First-principles data

At the r²SCAN level, an O vacancy with added N near the interface of amorphous SiO2 on amorphous InGaZnO4 (2.2 Å into the amorphous InGaZnO4 from interface 1) (remark: one site in one model; a metastable level in HSE06; the glass itself may hold the carrier; a nearby site is lower; a lower state of another sort isn't counted; includes a wider rearrangement of the stack; an unsure charge correction; the same calculation in HSE06 missed its lab check) shows a transition level above valence band of amorphous InGaZnO4 (+4/+3) of 0.94 eV.